Computed values

Calculations on Se_Si in Si (in the q = +2 charge state) with HSE06 (partly with r²SCAN force constants) + T-matrix (remark: not checked against measurements; from a small supercell, whose images affect the defect strongly) yield a lowest frequency of resonant phonon scattering, identified from phase shifts, sharp or broad of 7.1 THz.
Calculations on Ti_La in rhombohedral perovskite AlLaO₃ with r²SCAN with HSE06 band edges (remark: this method missed its lab check) yield a q_max (stable charge states) of 1 e and a lower limit of the stable charge states of -1 e.
Calculations on the reaction S-S + NH3 → S-NH2 + H-S of one molecule with one S-S bond in GeS₂ in the amorphous state (at one 2.06 Å bond picked as typical, with the attacked S bonded to 2 S, and the leaving S to 1 S and 1 Ge at an angle of 96° to the bond, with the molecule beside it, before it reacts) with r²SCAN+rVV10 (remark: a learned potential made the glass) yield an attacked-S Bader charge of 0.02 e, a Bader charge on the leaving S atom of -0.34 e, an AIM charge on the nitrogen atom from the reactant molecule of -1.23 e and a net atomic charge of the transferred H from Bader analysis of 0.44 e.
With r²SCAN+rVV10, we obtain for F₂ on hydroxylated wurtzite ZnO(0001) (5.6 bridging OH/nm²) (coverage 0.92 per nm², reacted: split into 2 × F (on Zn), 1 F-F bond opened) (remark: a self-trapped state could be lower; the gap nearly closes, so it's sensitive to the cell and method; the slab has an unscreened polarization field) a Bader net charge of the original adsorbate of -1.59 e, a ΔE_vac on adsorption of 0.98 eV and an absolute net spin population of the adsorbate from Hirshfeld analysis of 0.00 Bohr magnetons.
Calculations on Eu-substituted m-phase HfO₂ (P21/c) with a Eu cation fraction of 18.8% and a compensating O-vacancy fraction of 4.69% (zero stress, one Hf₂₆Eu₆O₆₁ special quasirandom structure (SQS)) with r²SCAN+rVV10 (remark: not checked against measurements; the polar phase is strongly distorted; a more distorted form of the stress-free polar phase is lower) yield an energy above the polar orthorhombic phase (Pca2_1) of -27.9 meV per formula unit.
Calculations on Rh(Me-amd)(CO)2 adsorbed on Rh(111) precovered with 5.7 NH per nm² (1.57 nm² cell, Me-amd: N,N'-dimethylacetamidinate) with rev-vdW-DF2 yield a shortest Rh-Rh bond length at the adsorbate/surface interface of 2.60 Å, a minimum adsorbate–surface C–Rh distance of 1.92 Å, a length of the Rh–N bond in the adsorbed state of 2.10 Å, a r_max(C–N), adsorbate-internal bonds of 1.45 Å, a r_max(Rh–C), adsorbate-internal bonds of 2.54 Å and an internal C-C bond length of the adsorbate of 1.50 Å.
With ωB97M-V//ωB97X-D3(BJ), we obtain for the gas-phase dissociation NbF5(PMe3)⁺ (in loosely held pieces) → NbF4(PMe3) + F⁺ (remark: not checked against measurements) a D(0 K) of 14.13 eV.
With harmonic transition-state theory on r²SCAN+rVV10//rev-vdW-DF2, we obtain for the reaction Ti(N(CH3)2)3(Cp)* + H* → Ti(N(CH3)2)2(Cp)* + HN(CH3)2* on Si/Ti-terminated C54-TiSi2(131) (axes a < b < c) (remark: the same calculation in rev-vdW-DF2 missed its lab check on barriers; an adsorbate's ring lies on the surface, and has nearly left its metal; only an estimate, as no saddle converged) a lg(k_f/s⁻¹) at 200 °C, site-normalised, unit coverages of 2.5, a lg(k_f/s⁻¹) at 300 °C, site-normalised, unit coverages of 4.3 and a lg(k_f/s⁻¹) at 400 °C, site-normalised, unit coverages of 5.5.
With DFT (r2SCAN), we obtain for S on O's site next to W on Hf's site in monoclinic HfO2 (P21/c) (in its lowest form at each charge) (remark: the supercell may bias an open shell's anisotropy; not checked against measurements) a strain derivative of the formation energy in charge state 0 under tensile biaxial strain in the (001) plane of -235 meV/% and a slope of defect formation energy vs. axial tensile strain, uniaxial stress in the [100] direction, q = 0 of -14 meV/%.
With TASK, we obtain for near-interface Ga_As in an Al₂O₃/GaAs(001) stack with an As-terminated GaAs surface (3.4 Å into the GaAs from interface 2, the lower As-terminated (001) face of GaAs against Al2O3, at a site bonded to 4 Ga) (remark: one site in one model; shallow levels aren't counted) a q(E_F = E_VBM), GaAs of 0.00 e and a stable charge state for the Fermi level at the GaAs conduction band minimum of -2 e.
Calculations on the (Hᵢ + Re_Mo) complex in 2H-MoS₂ (P6₃/mmc) (2H polytype, at the measured lattice, charge 0, Cs symmetry, local vibrational mode: the 3rd highest of 3, a bend or wag of H across its bond to S) with DFT (r2SCAN) yield a proportion of the vibrational mode's kinetic energy localised on the hydrogen of the defect of 0.97, a squared amplitude of the normalised mass-weighted eigenvector on one S atom at a distance of 1.39 Å from the defect H of 0.02 and a vibration angle of the defect's H atom with respect to the c-axis of 88 deg.
Calculations on one NH3 molecule in B-doped silica glass with B/Si = 4/15 (simulated as Si₃₀B₈O₇₂) with rev-vdW-DF2 on r²SCAN+rVV10 geometries (remark: not checked against measurements; the glass is a bond-switching model; in some cells a lower path may be missing) yield a median of E_TS − E_gas for permeation over 5 cells (TS: highest point of the easiest path through the glass, gas: free-gas reference state) of 0.64 eV and a migration barrier from the lowest-energy site to the highest saddle point on the most favorable path through the glass, median across 5 simulation cells of 1.67 eV.
With harmonic transition-state theory on r²SCAN+rVV10//rev-vdW-DF2, we obtain for cleavage of SiCl₄* into SiCl₃* + Cl* on a Mo₃Si(110) slab terminated by Si and pre-covered by 3.7 N(CH₃)₂ per nm² (supercell area of 1.35 nm²) (remark: the same calculation in rev-vdW-DF2 missed its lab check on clean surfaces' barriers; the search may have missed a lower arrangement of the layer; DFT didn't follow the whole path; may be too fast, as any rise to the separated fragments isn't counted) a log10 of the rate constant of the forward reaction in s⁻¹ at 200 °C of -0.7, a log10 of the rate constant of the forward reaction in s⁻¹ at 300 °C of 1.4, a log10 of the rate constant of the forward reaction in s⁻¹ at 400 °C of 3.0 and a log10 of the reactive sticking coefficient at 300 °C, neglecting site blocking by the layer of -11.8.
With HSE06-D3(BJ)//r²SCAN+rVV10, we obtain for the reaction Zr(CF3COO)3* + F* → Zr vacancy + ZrF(CF3COO)3(g) at a top Zr atom (originally bonded to 6 F; already out on the surface, 6.4 Å from its lattice site) on fluorinated monoclinic ZrO2(-111), with 18.0 F per nm² (in a rebuilt form of the surface, 1.33 nm² cell) (remark: not checked against measurements; includes a rearrangement of the surface; the surface has many rebuilt forms, and lower ones may exist; the surface is metastable, as it has a lower form) an etch product desorption energy of 4.13 eV.
Calculations on the band of the O-H stretch of OH bonded to Si (one mode per cell) at the reacting site after the step O-H* + RuCpEt(CO)2 → O-Ru(C5H5)(CO)2* + C2H6 on α-cristobalite SiO2(101) with 4.9 single silanols per nm² (1.6 nm² cell) with r²SCAN+rVV10 (remark: such values missed their lab check in r2SCAN+rVV10; the product may have lower forms) yield a harm. freq. of 3793 cm⁻¹, an anharmonic frequency (Morse estimate) of 3606 cm⁻¹ and a vibrational wavenumber in the harmonic approximation with hydrogen exchanged for deuterium of 2762 cm⁻¹.
Calculations on TaCl₅ adsorbed on the Al-terminated Al₃Ta(110) surface pre-covered by 4.3 I nm⁻² (supercell area of 1.4 nm²) with rev-vdW-DF2 yield a minimum adsorbate–surface Cl–Al distance of 2.39 Å and a r_max(Ta–Cl), adsorbate-internal bonds of 2.52 Å.